DFT results

We ran r2SCAN on HSE06 geometries on Ga<sub>Al</sub>-Li<sub>Al</sub> in w-aluminum nitride (charge 0, spin 1, about Cs symmetry, nucleus: Al with 4 N at 1.86 to 1.89 Å, 1.89 Å from the atom with the most spin, mean of 2 alike) (remark: the sign means little, as η is near 1) and found that its ²⁷Al quadrupolar coupling constant is 3.41 MHz.